First-principles data

1. *HCOOH + *F → *HCOO + *HF on Ir(211): harmonic transition-state theory on RPBE//rev-vdW-DF2 (remark: a lower minimum than the products' lies just after the saddle; the saddle is mainly another motion than the bond's breaking) log10 of the reverse rate constant in s⁻¹ at 300 °C, per site at unit coverages 7.0
2. dissociation of adsorbed Al(CH$_{3}$)$_{2}$I into adsorbed Al(CH$_{3}$)$_{2}$ and I on Mo(110): harmonic transition-state theory on r2SCAN+rVV10//rev-vdW-DF2 (remark: the same calculation in rev-vdW-DF2 missed its lab check on barriers; the path may rise further; only an estimate, as no saddle converged; a reactant or product has no intact minimum) log10 of the reverse rate constant in s⁻¹ at 300 °C, per site at unit coverages -8.4
3. dissociation of adsorbed SiCl$_{2}$ into SiCl* and Cl* on Si-terminated t-MoSi$_{2}$(112) (tetragonal): harmonic transition-state theory on optB88-vdW//rev-vdW-DF2 (remark: the same calculation in rev-vdW-DF2 missed its lab check on barriers; the surface itself rearranges) log10 of the reverse rate constant in s⁻¹ at 300 °C, per site at unit coverages 7.8
4. Langmuir–Hinshelwood reaction between MoF$_{6}$* and H* giving MoF$_{5}$* and HF* on Mo/N-terminated beta-Mo$_{2}$N(001): harmonic transition-state theory on RPBE//rev-vdW-DF2 (remark: the saddle has no imaginary mode on a rigid slab; a lower path, on which other bonds change too, may exist; a lower minimum than the products' lies just after the saddle) log10 of the reverse rate constant in s⁻¹ at 300 °C, per site at unit coverages -7.8
5. reaction Al(C2H5)(Cp)* → Al(C2H5)* + (Cp)* on Al-terminated θ-CuAl2(001): harmonic transition-state theory on r2SCAN+rVV10//rev-vdW-DF2 (remark: the same calculation in rev-vdW-DF2 missed its lab check on barriers; the saddle has no imaginary mode on a rigid slab) log10 of the reverse rate constant in s⁻¹ at 300 °C, per site at unit coverages 8.8
6. carbon-depositing step COH* → OH* + C* on aluminum-terminated Al$_{3}$Ta(110): harmonic transition-state theory on r2SCAN+rVV10//rev-vdW-DF2 (remark: the same calculation in rev-vdW-DF2 missed its lab check on barriers; a lower minimum than the products' lies just after the saddle) log10 of the reverse rate constant in s⁻¹ at 300 °C, per site at unit coverages -2.7
7. Ti(NH$_{3}$)Cl$_{3}$* → TiCl$_{3}$* + NH$_{3}$* on N/Ti-terminated TiN(100): harmonic transition-state theory on rev-vdW-DF2 (remark: this method missed its lab check on barriers; a lower minimum than the products' lies just after the saddle) log10 of the reverse rate constant in s⁻¹ at 300 °C, per site at unit coverages 9.1
8. *CH$_{3}$CH$_{2}$CH$_{2}$CH$_{3}$ → *CH$_{3}$CH$_{2}$CH$_{2}$CH$_{2}$ + *H on CoSi$_{2}$(111) (Si-terminated): harmonic transition-state theory on RPBE//rev-vdW-DF2 log10 of the reverse rate constant in s⁻¹ at 300 °C, per site at unit coverages 0.6, common logarithm of the reaction probability per molecule striking the surface from the gas at 300 °C -17.9
9. the reaction Al(acac)I2* → AlI2* + acac* on Al/Co-terminated CoAl(110), acac: acetylacetonate: harmonic transition-state theory on r2SCAN+rVV10//rev-vdW-DF2 (remark: the same calculation in rev-vdW-DF2 missed its lab check on barriers; a bond is so stretched that an adsorbate may be little more than its pieces; the program warned about an electronic state; the barrier may be far too high, as the path may not begin at the reactant's lowest pose; the slab's lower magnetic state isn't used) log10 of the reverse rate constant in s⁻¹ at 300 °C, per site at unit coverages 5.6
10. decomposition of surface-bound WOBr4 to surface-bound WBr4 and oxygen adatom on W(110): harmonic transition-state theory on r2SCAN+rVV10//rev-vdW-DF2 (remark: the same calculation in rev-vdW-DF2 missed its lab check on barriers; only an estimate, as no saddle converged; a reactant or product has no intact minimum) log10 of the reverse rate constant in s⁻¹ at 300 °C, per site at unit coverages -0.3
11. Al(CH$_{3}$)$_{3}$Cl(a) → Al(CH$_{3}$)$_{3}$(a) + Cl(a) on Al$_{3}$Sc(111)-Al/Sc: harmonic transition-state theory on optB88-vdW//rev-vdW-DF2 (remark: the same calculation in rev-vdW-DF2 missed its lab check on barriers; the path may rise further; only an estimate, as no saddle converged) log10 of the reverse rate constant in s⁻¹ at 300 °C, per site at unit coverages 8.4
12. *CH$_{3}$F → *CH$_{3}$ + *F on Mo$_{3}$Si(110) (Si-terminated): harmonic transition-state theory on RPBE//rev-vdW-DF2 (remark: a structure isn't fully relaxed) log10 of the reverse rate constant in s⁻¹ at 300 °C, per site at unit coverages -10.6, common logarithm of the reaction probability per molecule striking the surface from the gas at 300 °C -10.1
13. Rh(C$_{2}$H$_{5}$)F$_{5}$* → RhF$_{5}$* + C$_{2}$H$_{5}$* on Al/Rh-terminated RhAl(110): harmonic transition-state theory on r2SCAN+rVV10//rev-vdW-DF2 (remark: the same calculation in rev-vdW-DF2 missed its lab check on barriers; no saddle, as the path falls straight to the products; a reactant or product has no intact minimum; further bonds break past the saddle) log10 of the reverse rate constant in s⁻¹ at 300 °C, per site at unit coverages -7.2
14. dissociation of adsorbed CH$_{2}$CH$_{2}$I into adsorbed CH$_{2}$CHI and H on Rh(111): harmonic transition-state theory on RPBE//rev-vdW-DF2 (remark: only an estimate, as no saddle converged; a reactant or product has no intact minimum) log10 of the reverse rate constant in s⁻¹ at 300 °C, per site at unit coverages 8.4
15. SiH* → H* + Si* on Ru(10$\bar{1}$5): harmonic transition-state theory on optB88-vdW//rev-vdW-DF2 (remark: the same calculation in rev-vdW-DF2 missed its lab check on barriers) log10 of the reverse rate constant in s⁻¹ at 300 °C, per site at unit coverages 9.3
16. reaction Ti(CH3)2(Cp)* → Ti(CH3)2* + (Cp)* on Si-terminated C49-TiSi2(021) (axes a < c < b): harmonic transition-state theory on rev-vdW-DF2 (remark: this method missed its lab check on barriers; a bond is so stretched that an adsorbate may be little more than its pieces) log10 of the reverse rate constant in s⁻¹ at 300 °C, per site at unit coverages 3.2
17. reaction AlH3* + CuI* → AlH3I* + Cu* on Cu(111): harmonic transition-state theory on optB88-vdW//rev-vdW-DF2 (remark: the same calculation in rev-vdW-DF2 missed its lab check on barriers; a bond is so stretched that an adsorbate may be little more than its pieces; close to its periodic image, so may depend on the cell's size; the barrier may be too low, as DFT didn't follow the whole path; no saddle was found on the path) log10 of the reverse rate constant in s⁻¹ at 300 °C, per site at unit coverages 11.9
18. surface reaction cyclo[CH$_{2}$CH$_{2}$CH$_{2}$CH$_{2}$CH$_{2}$](ads) → cyclo[CH$_{2}$CH$_{2}$CH$_{2}$CH$_{2}$CH](ads) + H(ads) on IrSi(011) (Si termination, b < a < c setting): harmonic transition-state theory on RPBE//rev-vdW-DF2 log10 of the reverse rate constant in s⁻¹ at 300 °C, per site at unit coverages 2.0, common logarithm of the reaction probability per molecule striking the surface from the gas at 300 °C -15.6
19. reaction Co(acac)2* → Co(CH3C(O)CHC(CH2)O)(acac)* + H* on Co/Si-terminated CoSi(100), acac: acetylacetonate: harmonic transition-state theory on r2SCAN+rVV10//rev-vdW-DF2 (remark: the same calculation in rev-vdW-DF2 missed its lab check on barriers; the energy of spin polarization is rev-vdW-DF2's; may be bound too weakly, as this method favours another spin; the slab's lower magnetic state isn't used) log10 of the reverse rate constant in s⁻¹ at 300 °C, per site at unit coverages 9.7
20. N$_{2}$* → 2 N* on Si-terminated PtSi(011) (b < a < c setting): harmonic transition-state theory on optB88-vdW//rev-vdW-DF2 (remark: the same calculation in rev-vdW-DF2 missed its lab check on barriers; the surface itself rearranges; a structure isn't fully relaxed; a lower minimum than the products' lies just after the saddle; a much lower path may exist) log10 of the reverse rate constant in s⁻¹ at 300 °C, per site at unit coverages -2.4
21. reaction ring-C6* → chain-C6* on Si-terminated tetragonal WSi2(112), chain-C6: a chain of bare carbon atoms, ring-C6: a ring of bare carbon atoms: harmonic transition-state theory on rev-vdW-DF2 (remark: this method missed its lab check on barriers) 300 °C reverse rate constant, log10(k/s⁻¹) -11.9
22. surface reaction SiI$_{2}$N(C(CH$_{3}$)(NCH(CH$_{3}$)$_{2}$))(CH(CH$_{3}$)$_{2}$)(ads) → iPr-AMD(ads) + SiI$_{2}$(ads) on δ-Ni$_{2}$Si(100) with Ni termination (lattice parameters b < a < c), iPr-amd: N,N'-diisopropylacetamidinate: harmonic transition-state theory on r2SCAN+rVV10//rev-vdW-DF2 (remark: the same calculation in rev-vdW-DF2 missed its lab check on barriers; a bond is so stretched that an adsorbate may be little more than its pieces) log10 of the reverse rate constant in s⁻¹ at 300 °C, per site at unit coverages 1.8
23. the reaction TaI2* + H* → TaI* + HI* on Si-terminated TaSi2(10-12): harmonic transition-state theory on rev-vdW-DF2 (remark: this method missed its lab check on barriers) log10 of the reverse rate constant in s⁻¹ at 300 °C, per site at unit coverages 12.0
24. conversion of adsorbed Ti(N(CH$_{3}$)$_{2}$)2Cl$_{2}$ and AlI$_{3}$ species into adsorbed Ti(N(CH$_{3}$)$_{2}$)2Cl and AlClI$_{3}$ species on Al$_{3}$Ti(110) with Al termination: harmonic transition-state theory on RPBE//rev-vdW-DF2 (remark: a bond is so stretched that an adsorbate may be little more than its pieces; the program warned about an electronic state; only an estimate, as no saddle converged; further bonds break past the saddle) log10 of the reverse rate constant in s⁻¹ at 300 °C, per site at unit coverages 4.1
25. C2_ads → 2 C$_{ads}$ on NiSi(111) (Ni/Si-term.): harmonic transition-state theory on r2SCAN+rVV10//rev-vdW-DF2 (remark: the same calculation in rev-vdW-DF2 missed its lab check on barriers; the surface itself rearranges) log10 of the reverse rate constant in s⁻¹ at 300 °C, per site at unit coverages -4.7
26. reaction Ru(tmm)(CO)2* → Ru(tmm)(CO)* + CO* on Al-terminated RuAl(100), tmm: trimethylenemethane: harmonic transition-state theory on RPBE//rev-vdW-DF2 (remark: the barrier may be far too high, as the path may not begin at the reactant's lowest pose) log10 of the reverse rate constant in s⁻¹ at 300 °C, per site at unit coverages 6.4
27. the reaction AlH(CH3)2Cl* + Ti(CH3)Cl2* → Ti(CH3)2Cl2* + AlH(CH3)Cl* on Al-terminated γ-TiAl(110): harmonic transition-state theory on RPBE//rev-vdW-DF2 (remark: close to its periodic image, so may depend on the cell's size; a lower path, on which other bonds change too, may exist; the barrier may be far too high, as the path may not begin at the reactant's lowest pose; only an estimate, as no saddle converged) log10 of the reverse rate constant in s⁻¹ at 300 °C, per site at unit coverages 0.9
28. the reaction AlH(CH3)F* → Al(CH3)F* + H* on Al/Ir-terminated IrAl(110): harmonic transition-state theory on RPBE//rev-vdW-DF2 (remark: no saddle was found on the path) log10 of the reverse rate constant in s⁻¹ at 300 °C, per site at unit coverages 11.8, common logarithm of the reaction probability per molecule striking the surface from the gas at 300 °C 0.0
29. elementary step *CH$_{2}$NC → *CHNC + *H over Sc/Si-terminated ScSi(010) (lattice parameters ordered c < a < b): harmonic transition-state theory on optB88-vdW//rev-vdW-DF2 (remark: the same calculation in rev-vdW-DF2 missed its lab check on barriers; the program warned about an electronic state) log10 of the reverse rate constant in s⁻¹ at 300 °C, per site at unit coverages 5.3
30. *CH$_{3}$O → *CH$_{3}$ + *O on NbSi$_{2}$(10$\bar{1}$2) (Si-terminated): harmonic transition-state theory on RPBE//rev-vdW-DF2 (remark: the surface itself rearranges; a structure isn't fully relaxed) log10 of the reverse rate constant in s⁻¹ at 300 °C, per site at unit coverages -8.2